First-principles data

compound  system  method  r(In–O_leaving) [Å]  imaginary frequency (absolute value) [1/cm]  d(In–O) of the forming bond [Å]  attack angle relative to the bond to the leaving group [°]
the first transition state in the aqueous cleavage of the In-O bond of InCl2(H2O)-OIn(OH)2(H2O) (a cluster model of In2O3) by H2O2 (keeping its O-O bond)  3 further explicit waters, etchant at 1 mol/L, a path on which the metal first binds the new group; at this point: In-O forms  B3LYP-D4/C-PCM  2.163  91  2.968  83